Calculated properties

With HSE06 on r²SCAN geometries, we obtain for Si-site Ti impurity at the basal 90° Shockley partial dislocation with C core in SiC in #186 (4H polytype, Burgers vector 1/3⟨1-100⟩, line along ⟨11-20⟩, glide plane (0001), core structure: glide set, with the single-period reconstruction, one defect per 12.3 Å of line) (remark: the same calculation in r2SCAN missed its lab check in Si) an E_b to the dislocation (E_b > 0 attractive), E_F − E_VBM = 0.51 eV of 1.11 eV and an E_b to the dislocation (E_b > 0 attractive), E_F − E_VBM = 2.61 eV of 1.50 eV.
Calculations on the reaction MoCp(CO)3* → Mo(CO)3* + (Cp)* on Mo(110) with r²SCAN+rVV10//rev-vdW-DF2 (remark: this method puts whole depositions too far uphill) yield an energy change of the surface reaction, each species adsorbed on its own of 0.30 eV.
With ωB97M-V//ωB97X-D3(BJ), we obtain for the electron-induced dipolar dissociation of gaseous CH2Br into H⁻ and CHBr⁺ (remark: not checked against measurements) an E_th (thermochemical, 0 K) of 12.57 eV.
Calculations on a Ga atom (bonded to 4 O; 3.66 Å from the defect) at interstitial H (charge -1; as H on metal; nearest metals Ga at 1.5 Å, Ga at 2.5 Å, In at 2.5 Å, Ga at 3.0 Å and Ga at 3.2 Å) in amorphous In-Ga oxide (In:Ga = 1:5) with LAK on r²SCAN geometries (remark: such values missed their lab check; a learned potential made the glass; usually not the lowest form at this charge; includes a lasting rearrangement of the glass) yield a ⁷¹Ga quadrupole coupling constant (C_Q) of -19.3 MHz.
With HSE06, we obtain for a Rh-on-Mo substitution (Rh_Mo) in 2H-MoS2 (using elemental reference phases for the atomic chemical potentials) (remark: a hybrid suits this metal reservoir poorly; not checked against measurements) a ΔH_f (E_F = E_VBM + E_g/2) of 3.88 eV, a lowest-formation-energy charge state at midgap of -1 e, an energy of formation for net charge +1 with the electron chemical potential at the VBM of 3.65 eV, an energy of formation for net charge 0 with the electron chemical potential at the VBM of 3.93 eV and an energy of formation for net charge -1 with the electron chemical potential at the VBM of 4.60 eV.
With HSE06, we obtain for a Zn-on-In antisite defect (Zn_In) in ZnGaInO4 in #10 (Ga and Zn ordered in rows, charge +1, spin 1, on the In site with 6 O at a mean 2.19 Å, about Cs symmetry, nucleus: In with 6 O at 2.16 to 2.23 Å, 3.86 Å from the atom with the most spin, mean of 2 alike) (remark: the isotropic part lacks core polarization) an isotropic hyperfine coupling constant a_iso for ¹¹⁵In of -26.3 MHz and an axial hyperfine parameter b for indium-115 (with A∥ = a + 2b) of -0.30 MHz.
With r²SCAN on r²SCAN+rVV10 geometries, we obtain for a surface Al atom (bonded to 6 Ru and 3 Al, and to Cl of the adsorbate; level with the adsorbate-free surface's top heavy atom; one of 2 alike) beside reacted GeCl4 (split into ClGe (on Ru) and 3 × Cl (on Al and Ru)) on clean RuAl(110) (coverage 1.00 × 10¹⁴ cm⁻²) (remark: other products may be lower) a ground-state QTAIM charge of Al of 1.91 e and a final-state Bader charge of Al, including the core-hole charge of 0.60 e.
With r²SCAN+rVV10, we obtain for one Sc atom on defect-free freestanding single-layer 1T-TiS2 (remark: not checked against measurements) a trans-sheet penetration energy barrier measured from the as-landed position of 2.77 eV.
With ωB97M-V//r²SCAN+rVV10, we obtain for the reaction Hf(NMe2)4 → HfC8H24N4(H)* (in which the surface's O-H bond parts, with what it took from the surface in brackets; Hf(NMe2)4 = tetrakis(dimethylamido)hafnium) at a full inhibitor layer of methanesulfonic acid (bound by MeSO3H + OH* → CH3SO3* + H2O; 4.2 per nm²), less one molecule per cell, on a-HfO2 (6.7 OH/nm²) (surface cell area 1.19 nm²) (remark: not checked against measurements; one patch of a glass that a learned potential made; the reference layer relaxed to a lower form) a final-state energy with products adsorbed, relative to reactants at infinite separation of -1.50 eV.
With DD-PBE0 on HSE06 geometries, we obtain for Ge on Ti's site in anatase TiO2 in I41/amd (charge +1, spin 1/2, about Cs symmetry, nucleus: Ti with 6 O at 1.83 to 2.09 Å, 2.09 Å from the atom with the most spin) an isotropic hyperfine parameter a for ⁴⁷Ti of 2.58 MHz, an axial component of the ⁴⁷Ti hyperfine tensor, (A∥ − a_iso)/2 of -0.18 MHz, a ⁴⁷Ti QCC of 22.0 MHz and a N↑ − N↓ in the atom's Voronoi cell of -0.022 electrons.
Calculations on gaseous Rh(hfac)(CO)2 (10 Pa in 100 Pa of N2, hfac: hexafluoroacetylacetonate) with unimolecular rate theory on ωB97M-V//PBE0-D3(BJ) (remark: this method missed its lab check on main-group rates) yield a log k upper limit (base 10, k in s⁻¹) for total one-step unimolecular decomposition at 100 °C of -9.6, a log k upper limit (base 10, k in s⁻¹) for total one-step unimolecular decomposition at 200 °C of -3.6, a log k upper limit (base 10, k in s⁻¹) for total one-step unimolecular decomposition at 300 °C of 0.2, a log k upper limit (base 10, k in s⁻¹) for total one-step unimolecular decomposition at 400 °C of 2.9 and a T at which k_uni,max = 0.01 s⁻¹ (upper bound, all one-step unimolecular decomposition channels) of 240 °C.
With rev-vdW-DF2, we obtain for a 2-atom Ag cluster adsorbed on Si(111) whose top Si atoms each carry one CH3 (most stable cluster geometry obtained, surface reaction not included) (remark: the same calculation in r2SCAN+rVV10 missed its lab check; may include a change of the surface itself) a −E_form per atom of the adsorbed cluster, relative to isolated adatoms (positive = stable) of 0.88 eV, an energy required to detach a single atom from the cluster onto the bare surface as an isolated adatom of 1.76 eV, an excess energy per atom relative to the bulk metal of 1.72 eV and a mean adsorption energy per atom relative to free atoms (positive = exothermic) of 1.04 eV.
With PBEsol, we obtain for the band of the bend of CH bonded to two C and Ru (mixed with the C-C stretch of CH bonded to two C and Ru; the 3rd highest in wavenumber of 5 such; 2 modes per cell) at the reacting site after the step O-H* + Ru(EtCp)(dmpd) → O-Ru(EtCp)* + Hdmpd (dmpd = 2,4-dimethylpentadienyl) on hydroxylated α-cristobalite SiO2(101) (single silanols, 4.9 OH/nm²) (1.6 nm² surface cell) (remark: not checked against measurements; the product may have lower forms; rough, from few k-points) a total in-plane IR intensity per cell (both components added) of 5.2 km/mol.
Calculations on Ti(NH)Cl* + H* -> Ti(NH)* + HCl* on N/Ti-terminated TiN (100) with rev-vdW-DF2 (remark: the saddle is only one stage's, and another may be higher; freeing the products takes more than this barrier; DFT didn't follow the whole path; a reactant or product has no intact minimum) yield a Ti–Cl distance in the transition state, breaking bond of 2.40 Å, a r(Cl···H) of the newly forming bond in the transition structure of 1.59 Å, a magnitude of the TS imaginary frequency with the slab atoms held fixed of 558 cm^-1, a q_ads(TS), net Bader charge of -0.21 e and a ZPE difference between transition state and initial state of -0.13 eV.
Calculations on aqueous Si-O scission with F⁻ as the etching species (Si(OSiH3)(OH)2-OH cluster for SiO2) (3 additional explicit water molecules, 1 M etchant, associative mechanism) with ωB97M-V/C-PCM//B3LYP-D4 (remark: this method missed its lab check) yield a Gibbs free energy barrier at 25 °C (largest rise from the reactants or any preceding minimum) of 66.7 kJ mol⁻¹ and a decadic logarithm of the Eyring–Polanyi rate per bond in s⁻¹ at 25 °C with etchant at 1 mol dm⁻³ of 1.1.
Calculations on F on O's site in amorphous In-Ga-Zn oxide (In:Ga:Zn = 3:1:1) (at an O site originally bonded to Ga at 1.83 Å, In at 2.07 Å, In at 2.20 Å) with HSE06 (remark: a learned potential made the glass; not checked against measurements; one site in one model) yield an energy of the oxygen vacancy filling reaction with half a molecule of F2 (defect charge 0 unfilled and +1 filled, Fermi level at the conduction band minimum, negative if favoured) of -3.91 eV and an energy of the oxygen vacancy filling reaction with half a molecule of F2 (defect charge +2 unfilled and +1 filled, Fermi level at the conduction band minimum, negative if favoured) of -4.05 eV.
With r²SCAN+rVV10//rev-vdW-DF2, we obtain for the surface step CH3F(ads) → CH3(ads) + F(ads) on CsCl-structured RuSi(110) with mixed Ru/Si termination (remark: not checked against measurements) an energy change of the surface reaction, each species adsorbed on its own of -1.07 eV.
Calculations on the reaction [C2H3O2]* + Ru(chd)(CO)3 → [C2H3O2]Ru(chd)(CO)2* + CO (Ru(chd)(CO)3 = tricarbonyl(1,3-cyclohexadiene)ruthenium) at a full inhibitor layer of acetic acid (bound by AcOH → C2H3O2* + ½ H2; 7.6 per nm²), less one molecule per cell, on bare Ru(0001) (1.57 nm² cell) with rev-vdW-DF2//r²SCAN+rVV10 (remark: not checked against measurements) yield a final-state energy with products adsorbed, relative to reactants at infinite separation of 1.48 eV and a reaction energy from the separated reactants to the separated products of 1.62 eV.
With scalar-relativistic PBE0, we obtain for a single gas-phase pair of neutral Ne and Cr atoms (lowest electronic state found, head-on collision, vs. center-of-mass energy) (remark: not checked against measurements) a distance of closest approach at 1 eV of 1.955 Å, a distance of closest approach at 3 eV of 1.652 Å, a distance of closest approach at 10 eV of 1.345 Å, a distance of closest approach at 30 eV of 1.103 Å, a distance of closest approach at 100 eV of 0.814 Å and a distance of closest approach at 300 eV of 0.586 Å.
Calculations on S in an interstitial position (S_i) in Cu in #225 with RPBE (remark: not checked against measurements; may not be converged with the cell's size) yield a defect formation energy relative to the lowest-energy S site of 1.60 eV.
Calculations on the reaction 3 Ir(CH2CHCH2)(CO)3(g) + 5/2 Si2H6(g) → Ir3Si5(s) + 3 CH3CHCH2(g) + 9 CO(g) + 6 H2(g) with ωB97M(2) with measured sublimation enthalpies and rev-vdW-DF2's formation energy of the solid (remark: the same calculation in ωB97M-V missed its lab check) yield an enthalpy of reaction at 298 K of -2.07 eV.
With harmonic transition-state theory on rev-vdW-DF2, we obtain for the transformation of surface-bound Ta(NH3)Cl3 into surface-bound Ta(HCl)(NH2)Cl2 on the nitrogen-terminated (10-11) face of epsilon-TaN (remark: this method missed its lab check on barriers) a base-10 logarithm of the forward reaction rate constant in s⁻¹ at 200 °C of -8.7, a base-10 logarithm of the forward reaction rate constant in s⁻¹ at 300 °C of -5.1, a base-10 logarithm of the forward reaction rate constant in s⁻¹ at 400 °C of -2.5 and a 300 °C reverse rate constant, log10(k/s⁻¹) of 6.3.
With LAK on r²SCAN geometries, we obtain for an O atom (bonded to 1 In, 1 Ga and 1 Zn; 2.71 Å from the defect) at an O vacancy holding two H (charge +2; as one H on metal and a hydroxyl; the missing O was bonded to 2 In, 1 Ga and 1 Zn; nearest metals Zn at 1.9 Å, In at 2.2 Å, Ga at 2.4 Å, In at 2.6 Å and Zn at 3.2 Å) in amorphous oxide with a metal composition of In:Ga:Zn = 2:1:2 (remark: such values missed their lab check; a learned potential made the glass) a ¹⁷O quadrupole coupling C_Q (eQV_zz/h) of 3.91 MHz.
With optB88-vdW//rev-vdW-DF2, we obtain for N2H4* on CH2CHCH2-precovered Rh(111), 2.0 CH2CHCH2 nm⁻² (supercell area of 1.01 nm²) (remark: the same calculation in rev-vdW-DF2 missed its lab check on clean surfaces) an adsorption energy ΔE_ads (exothermic negative) of -1.22 eV and an adsorption energy difference from the bare surface (positive if weaker) of 0.30 eV.